DFT results

Task: estimate the CHGNet 0.3.0 (machine-learned potential) result for an isolated sheet of InSe (-0.5% biaxial strain in its plane) (remark: without LO-TO splitting).
Answer: highest-frequency Γ mode without LO–TO splitting 163 cm^-1

Q: What does DFT (LDA) give for GeSi3C3Sn (P3m1, no. 156) (-1.2% biaxial strain in the (11-20) plane)?
A: The volume is 13.3 A^3/atom.

Task: estimate the MACE-MPA-0 (machine-learned potential) result for Fe2BiTiO6 (R3, no. 146) (remark: not the ground state; without LO-TO splitting).
Answer: highest-frequency Γ mode without LO–TO splitting 609 cm^-1

Task: estimate the DFT-PBEsol result for Cd2MnS3 (Imm2) (+1.5% uniaxial strain along [010]).
Answer: cell length a 4.053 Å, unit cell dimension b 12.28 Å, unit cell dimension c 5.631 Å, crystal density 4.457 g/cm^3, average nearest-neighbor distance 2.427 Å and shortest bond length from S to its first coordination sphere 2.375 Å

Task: estimate the DFT (LDA) result for LiGe3O4 (Cmmm, no. 65) (at 20 GPa).
Answer: volume 9.8 A^3/atom

Q: What does DFT (r2SCAN) give for PtPdTe4 (P21/c) (+1.2% uniaxial strain along [001])?
A: The strain energy is 0.749 meV atom⁻¹ and the uniaxial stress (tension positive) is 0.790 GPa.

Q: What does HSE06@PBE give for LuLaMgSe4 (I4mm, no. 107)?
A: The calculated direct gap E_g,dir is 2.415 eV.

Task: estimate the MACE-MPA-0 (machine-learned potential) result for ZrHfSi2O8 (Pmmm, no. 47).
Answer: formation enthalpy -2.91 eV atom⁻¹

Task: estimate the DFT-PBEsol result for Zr2Cu (C2/m, no. 12) (-1.2% biaxial strain in the (010) plane).
Answer: cell length a 10.35 Å, unit cell dimension b 3.251 Å, unit cell dimension c 7.994 Å, crystal density 7.315 g/cm^3, average nearest-neighbor distance 2.622 Å and shortest bond length from Cu to its first coordination sphere 2.475 Å

Q: What does GLLB-SC give for AlGaN2 (P3m1, no. 156) (+1.5% biaxial strain in the (0001) plane)?
A: The calculated direct gap E_g,dir is 4.068 eV.

Q: What does DFT-PBEsol give for SnC2Si9 (P3) (+2% biaxial strain in the (0001) plane, other dimensions held)?
A: The calculated E_gap is 0.51 eV.

Task: estimate the DFT-PBEsol result for orthorhombic MgSiO3 perovskite (+1.5% uniaxial strain along [100], other dimensions held).
Answer: directional harmonic mean hole mass ⟨1/m_h*⟩⁻¹ 1.404 mₑ, strain energy 2.628 meV atom⁻¹ and uniaxial stress (tension positive) 7.382 GPa

Q: What does DFT-PBE give for 15R-SiC?
A: The electronic density of states near the Fermi level (within about 0.2 eV) is 0.149 states/eV per atom.

Task: estimate the PET-OMat-S (machine-learned potential) result for CrGa4 (C2/m) (remark: doubtful: it relaxed to a cell whose proportions differ from the given one's by over 8%).
Answer: formation enthalpy 0.07 eV atom⁻¹

Task: estimate the rev-vdW-DF2 result for SnMoSe4 (P-6m2) (+1.5% biaxial strain in the (0001) plane).
Answer: cell length a 3.573 Å, unit cell dimension c 12.64 Å, crystal density 6.301 g/cm^3, average nearest-neighbor distance 2.665 Å, shortest bond length from Mo to its first coordination sphere 2.604 Å and largest Mo–ligand distance in the first coordination shell 2.604 Å

Q: What does DFT-PBE give for PdPt3Si4 (Pm, no. 6)?
A: The volume is 15.3 A^3/atom.